Formula, Symmetry, System, Theory, Remark, Hole mass (harmonic mean over directions) [m_e]
Ca₂TiSnO₆, #160, -, GGA-PBEsol, -, 1.191
CdSnO3, R32, -, GGA-PBE, doubtful, 1.686
Y3Sc4InN8, Pm, -, vdW-DF-C09, -, 0.419
BaPbTi2O6, Pmm2, -2% uniaxial strain along [001], GGA-PBEsol, doubtful, 0.957
Ag2TaNbO6, R3, -, GGA-PBEsol, -, 1.747
Sc4AlN5, R-3m, -, PW91, doubtful: the gap is so narrow that the bands may be inverted, 0.410
Bi₃AlO₆, #146, -, GGA-PBE, doubtful, 1.785
SrAl₂TiO₆, #155, at a pressure of 7.5 GPa, rSCAN, -, 1.332